We ran rVV10 on Sc2Cl2I3Br (P1) (remark: without LO-TO splitting) and found that its highest zone-center phonon frequency is 296 cm-1. We ran DFT-r2SCAN on Co2PdSn4 (R-3m) (remark: without LO-TO splitting) and found that its highest zone-center phonon frequency is 213 cm-1. When Na2In2S3Se (C2) (cell parameters taken from Ag2In2S3Se) is calculated with DFT-HSE06 (remark: without LO-TO splitting), the highest zone-center phonon frequency is 353 cm-1. We ran DFT-PBEsol on YRuO3 (Pnma) ((010) biaxial strain, ε = +1.6%) (remark: without LO-TO splitting) and found that its highest zone-center phonon frequency is 603 cm-1. When CaTl2SnSe4 (I-42m) is calculated with BEEF-vdW (remark: without LO-TO splitting), the highest zone-center phonon frequency is 222 cm-1. We ran HSE06+D3 on Ca2In2S5 (P-3m1) ((0001) biaxial strain, ε = +0.8%) (remark: without LO-TO splitting) and found that its highest zone-center phonon frequency is 422 cm-1. When ScNbRuFe (F-43m) is calculated with MACE-MPA-0 (machine-learned potential) (remark: without LO-TO splitting), the highest zone-center phonon frequency is 270 cm-1. When Y2Ni2Te (P-6m2) is calculated with DFT-HSE06 (remark: without LO-TO splitting), the highest zone-center phonon frequency is 234 cm-1. We ran DFT-PBEsol on Mg4S2SeTe (Amm2) (remark: without LO-TO splitting) and found that its highest zone-center phonon frequency is 332 cm-1. When Ca2Rh3Mg (R-3m) is calculated with DFT-PBEsol (remark: without LO-TO splitting), the highest zone-center phonon frequency is 355 cm-1. We ran PET-OMat-S (machine-learned potential) on InHgBi2As2 (Pm) (remark: without LO-TO splitting) and found that its highest zone-center phonon frequency is 150 cm-1. When LaIr2B2N (I4/mmm) (+0.8% uniaxial strain along [001]) is calculated with DFT-r2SCAN (remark: without LO-TO splitting), the highest zone-center phonon frequency is 1046 cm-1. We ran PET-OMat-S (machine-learned potential) on Zr4MoAl3 (I4/mmm) (remark: without LO-TO splitting) and found that its highest zone-center phonon frequency is 317 cm-1. When Mn3Pt (Pm-3m) ((110) biaxial strain, ε = +3%) is calculated with DFT-PBEsol (remark: doubtful; without LO-TO splitting), the highest zone-center phonon frequency is 259 cm-1. When Y2H2SeS3 (Pm) (under uniaxial strain of -0.75% in the [010] direction) is calculated with PET-OMat-S+D3(BJ) (machine-learned potential) (remark: without LO-TO splitting), the highest zone-center phonon frequency is 2569 cm-1. We ran rev-vdW-DF2 on Sn2PtTe6 (P-3m1) (remark: without LO-TO splitting) and found that its highest zone-center phonon frequency is 155 cm-1. We ran PET-OMAD-S (machine-learned potential) on GaAl3As2PSb (Pm) (-1% biaxial strain in the (001) plane) (remark: without LO-TO splitting) and found that its highest zone-center phonon frequency is 401 cm-1. We ran DFT-r2SCAN on K2ZnGeCl6 (R3) ((10-10) biaxial strain, ε = +3%) (remark: without LO-TO splitting) and found that its highest zone-center phonon frequency is 350 cm-1. We ran MACE-MPA-0 (machine-learned potential) on HgZn4STe4 (I-4) (remark: without LO-TO splitting) and found that its highest zone-center phonon frequency is 249 cm-1. When InGeSb (P213) (cell parameters taken from AuGeSb) is calculated with DFT-HSE06 (remark: without LO-TO splitting), the highest zone-center phonon frequency is 235 cm-1. We ran MACE-MPA-0 (machine-learned potential) on MnCo2Zn4 (R-3m) (remark: without LO-TO splitting) and found that its highest zone-center phonon frequency is 236 cm-1. We ran DFT-PBEsol on Ru4NiAu (P4/mmm) (remark: without LO-TO splitting) and found that its highest zone-center phonon frequency is 257 cm-1. We ran DFT-PBEsol on HfRhCuAl (F-43m) (remark: without LO-TO splitting) and found that its highest zone-center phonon frequency is 260 cm-1. We ran PET-MAD-S 1.6 (machine-learned potential) on AgCuIn (I4mm) (under biaxial strain of -4.5% in the (100) plane, other dimensions fixed) (remark: without LO-TO splitting) and found that its highest zone-center phonon frequency is 200 cm-1.